Task: estimate the PBEsol ΔSCF on r²SCAN+rVV10 geometries result for a surface Zn atom (bonded to 3 O, and to Xe of the adsorbate; 1.9 Å below the adsorbate-free surface's top heavy atom) beside reacted XeF2 (split into Xe (on Zn) and 2 × F (on Ga)) on clean a-InGaZnO4 slab (coverage 0.86 per nm²) (remark: its lab check passed, but had no case like this; one small patch, and a learned potential made the glass; its calibration, in a metal, may not carry over; other products may be lower).
Answer: zinc 2p3/2 ionisation energy referred to the adsorbate-free surface's vacuum level after calibration against a single measured line 1027.55 eV

Q: What does HSE06 ΔSCF on r²SCAN+rVV10 geometries give for a surface Zn atom (bonded to 4 O; 1.3 Å below the adsorbate-free surface's top heavy atom; one of 3 alike) beside the adsorbed product of the step OH* + EtSH → SEt* + H2O on hydroxylated w-ZnO(0001) with a bridging OH coverage of 5.6 nm⁻² (coverage 0.92 per nm²) (remark: its lab check passed, but had no case like this; the slab has an unscreened polarization field; the slab's own field lowers the top's lines by roughly 0.2 eV against the substrate's; its calibration, in a metal, may not carry over; the product may have lower forms)?
A: The zinc 2p3/2 ionisation energy referred to the adsorbate-free surface's vacuum level after calibration against a single measured line is 1024.74 eV.